Calculated properties

magnesium-doped Hf0.5Zr0.5O2 in the polar Pca2_1 phase, Mg on 6.25% of cation sites with compensating V_O on 3.12% of O sites, (111) film at -2% biaxial strain, one quasi-random Hf15Zr15Mg2O62 cell / DFT-LDA (remark: not checked against measurements) / calculated VBM–CBM gap (counting any defect levels): 3.8 eV
clean AlN(10-10), band of the C-H stretch of CH3 bonded to N (the 4th highest in wavenumber of 6 such; 2 modes per cell) at the reacting site after the step Hf(NMe2)4 → Hf(NMe2)3* + NMe2*, 0.9 nm² cell / GGA-PBEsol (remark: the product may have lower forms) / harmonic vibrational frequency (intensity-weighted average): 2929 cm-1
aqueous conversion of [Te(H2PO4)(OH)3] (seesaw, singlet, ligand bound by 1 phosphoryl O, protonated at phosphoryl O ×2) to [Te(H2PO4)(OH)3(H2O)2] (octahedral, singlet, ligand bound by 1 phosphoryl O, protonated at phosphoryl O ×2), balanced by liquid water; ligand, in any protonation state: phosphate / PBE0-D3(BJ)/SMD//B3LYP-D4 with no outer waters (remark: not checked against measurements) / standard Gibbs free energy change at 25 °C: 17.3 kJ/mol
zincite (ZnO), As(O), net spin 1 μB at charge +4 and 0 μB at charge +3 / HISS (remark: it has rearranged away from the named sites; one charge is never the lowest (negative U); the same atoms are lower as another defect; an unsure charge correction) / ΔQ (+4/+3): 3.61 amu^½ Å / largest shift in atomic position between the relaxed +4 and +3 charge states: 0.24 Å
unmodified tantalum (110), ordered monolayer of the alkyne C14H26 (R-C≡CH → RCC* + ½ H2, R = dodecyl), 5.21 molecules per nm², 2 per cell / rev-vdW-DF2 / total number of gauche linkages in the tails: 0 per cell / mean number of adsorbate–substrate bonds: 6 per molecule / average distance from the adsorbate's C to the surface Ta atoms it is bonded to: 2.23 Å
SiO2 (amorphous, 4.1 surface F per nm²), intact adsorbed HNMe2, coverage 0.69 per nm² / r2SCAN on r2SCAN+rVV10 geometries (remark: one small patch, and a learned potential made the glass; the surface is metastable, as it has a lower form) / adsorbate-induced vacuum level shift relative to the adsorbate-free surface: -0.99 eV
cubic GaAs, (H(i) + Zn(Ga)) complex, charge 0, C3v symmetry, atom: the defect's H, with 1 As and 1 Zn as neighbours / r²SCAN / ∠As–H–Zn: 179 °
the first transition state in the aqueous cleavage of the Si-O bond of Si(OH)F2-OH by HF with HCl, 3 further explicit waters, etchant at 1 mol/L, its parts already together, associative path; at this point: Si-F forms and H transfer / B3LYP-D4/C-PCM / Si-O bond distance (bond to the leaving group): 1.640 Å / modulus of the imaginary frequency ω_i: 224 cm-1 / interatomic distance r(Si-F) for the developing bond: 2.273 Å / angle θ between the incipient bond and the bond to the leaving group (LG): 81 °
V-doped anatase TiO2 (4 V on Ti sites and 1 Ti vacancy per 12 formula units), lowest arrangement found, stress-free, space group P1, the ideal anatase cell's axes a ≤ b / r2SCAN+rVV10 (remark: not checked against measurements) / cell parameter a: 3.754 Å / unit cell parameter b: 3.776 Å / lattice parameter c: 9.296 Å / V/Z: 32.94 Å³ / greatest deviation of any interaxial angle from 90°: 0.5 °
MoP [P-6m2, no. 187], vacancy-mediated silicon diffusion, on P's site, paired with a vacancy of P / r²SCAN / q_Bader(Si) at the transition state: -0.17 e / Si magnetic moment at the saddle point: 0 μ_B / relaxation volume at the saddle point: -2.1 Å³ / d_min(Si-Mo) at the TS: 2.48 Å / d_min(Si-P) at the TS: 3.11 Å
Sc-O bond breaking by H2O2(aq), without O-O scission, in Sc2O3 modeled as a Sc(OH)2(H2O)-OSc(OH)2(H2O) cluster, 3 further explicit waters, etchant at 1 mol/L, a path on which the metal first binds the new group / PBE0-D3(BJ)/SMD//B3LYP-D4 (remark: this method missed its lab check; includes the metal's uptake of water; the metal may hold too few waters; forms with a further bridge, which can be much lower, were left out) / G_rel of the reactant complex (RC) at 25 °C, with the infinitely separated reactants set to zero: -55.3 kJ/mol / Gibbs free energy of the first transition state (Sc-O bond formation) relative to the separated reactants at 25 °C: -32.7 kJ/mol / ΔG(INT1) at 25 °C relative to separated reactants (scissile bond intact, incoming non-water ligand coordinated to the metal): -53.1 kJ/mol / Gibbs free energy of the second intermediate (bond intact, new non-water ligand on the metal) relative to the separated reactants at 25 °C: -67.4 kJ/mol / ΔG‡ for Sc-O bond cleavage via TS3 measured from the separated reactants at 25 °C: -34.9 kJ/mol / ΔG of the product complex vs. separated reactants (25 °C): -45.7 kJ/mol
rhombohedral Bi2Te3, W(i) / HSE (remark: a lower state may be missing; spin-orbit coupling matters here, and is left out; less sure for a partly filled d or f shell; this method missed its lab check) / (+3/0) charge transition level above the VBM: 0.77 eV / (+3/0) charge transition level below the CBM: 0.09 eV
dissociation of adsorbed (CH3)3CNH2 into adsorbed CH3C(CH2)(CH3)NH2 and H on Rh(111) with 1.9 preadsorbed Cp ligands per nm², 1.57 nm² cell / RPBE//rev-vdW-DF2 (remark: the reactant is unbound in this method, so this means little) / E_a from the adsorbed reactant: 1.09 eV
Mg/Si co-doped rocksalt Al0.67Sc0.33N with 4.17% Mg and 4.17% Si on the cation sites, stress-free, one quasi-random Al28Sc16Si2Mg2N48 cell / r2SCAN+rVV10 / CN_eff(Al): 5.8 / average bond distance of Al to its bonded neighbors: 2.066 Å / CN_eff(Sc): 5.9 / average bond distance of Sc to its bonded neighbors: 2.163 Å / CN_eff(Mg): 5.8 / average bond distance of Mg to its bonded neighbors: 2.159 Å
near-interfacial (V_O + N) defect in the a-Al2O3/bixbyite In2O3(001) heterostructure, 4.7 Å into the bixbyite In2O3 from interface 1 / TASK (remark: one site in one model; a metastable level in HSE06; the defect moves or rebonds away from this site; includes a wider rearrangement of the stack; the same calculation in HSE06 missed its lab check) / (+4/+3) charge-transition level measured from the valence-band top of bixbyite In2O3: 0.12 eV
formation of CH3B(CH3)GeH2CH3 from B(CH3)3 and GeH2 via gas-phase insertion / PW6B95-D3(BJ)//ωB97X-D3(BJ) / 298 K reaction enthalpy: -120.4 kJ/mol